Computed values

According to rigid-ion Morse (force field), GeTiO4 (#113) (ε_biax = +0.8% in the (001) plane) has a mean atomic volume of 10 A^3/atom.
At the PBE+D3(BJ) level, ZrSSe (#12) shows a calculated lowest direct bandgap of 0.500 eV.
At the PET-MAD-S 1.6 (machine-learned potential) level, α-cristobalite GeO2 (P41212) (-1.6% biaxial strain in the (001) plane) shows an E_strained − E_unstrained of 1.025 meV atom⁻¹ and a ⟨σ∥⟩ (tension positive) of -0.714 GPa.
According to PW91, a two-dimensional (2D) nanosheet of MoSSe (at the lattice parameters of GeSSe) has a lowest optical-branch frequency at the BZ center (negative for an imaginary mode) of 44.01 cm-1.
At the DFT (PBE) level, NbVN2 (#25) (ε_biax = +1.6% in the (001) plane) shows a mean atomic volume of 10 A^3/atom.
According to PET-OMat-S (machine-learned potential), MgYAuPb (#216) has a formation enthalpy of -0.5 eV atom⁻¹.
At the PET-MAD-S 1.6 (machine-learned potential) level, SnCdSeTe (Pmm2) shows a K0 of 29 GPa.
Experimentally, Bi (phase not stated) at ambient pressure has a highest zone-centre phonon of 97 cm⁻¹ (single crystal, A1g mode, Raman spectroscopy). At the DFT (PBE) level, Bi (#129) (P = 3 GPa) (remark: without LO-TO splitting) shows a highest-frequency Γ mode without LO–TO splitting of 74 cm-1.
At the PET-OMAD-S (machine-learned potential) level, WGeSi (#12) (ε_biax = +1.2% in the (010) plane) shows a mean atomic volume of 14 A^3/atom.
According to DFT (PBE), Ti2SiGe (Pmmm) (remark: without LO-TO splitting) has a highest-frequency Γ mode without LO–TO splitting of 356 cm-1.
According to DFT (PBEsol), a two-dimensional (2D) nanosheet of AlIn4GaTe3Se3 (+0.75% in-plane biaxial strain) has an average electron effective mass of 0.14 m₀.
According to rVV10, hexagonal GeSb4Te7 (#164) (ε_biax = -1% in the (0001) plane) has a mean atomic volume of 33 A^3/atom.